DFT results

cubic SrF2 (111) on cubic SrS (100) by r2SCAN+rVV10 with HSE06 band edges → valence offset (film less substrate) -4.42 eV, conduction offset (film less substrate) 1.23 eV
Fm-3m Co2FeAl(100) on P42/mnm MgH2(100) by r2SCAN+rVV10 (remark: this method failed a lab check: work of separation) → work of separation 1.86 J/m²